HSEsol predicts that Hg<sub>6</sub>SSe<sub>5</sub> (P3m1) has a theoretical energy band gap of 0.00 eV.